DFT results

formula  system  functional  isotropic ¹⁷O hyperfine coupling a [MHz]  axial ¹⁷O hyperfine coupling b (A∥ = a + 2b) [MHz]  quadrupole coupling eQVzz/h of ¹⁷O [MHz]  field-gradient asymmetry η  net spin on the atom (in its Voronoi cell) [electrons]  net p spin on the atom (in its PAW sphere) [electrons]
baddeleyite-type hafnium oxide  nearest-neighbor Ti<sub>Hf</sub>–Zr<sub>Hf</sub> pair, charge -2, spin 1, about C1 symmetry, nucleus: O with 3 Hf at 2.09 to 2.21 Å and 1 Ti at 2.26 Å, 2.26 Å from the atom with the most spin  HSE06 hybrid DFT  1.29  -1.24  0.39  0.32  0.038  0.003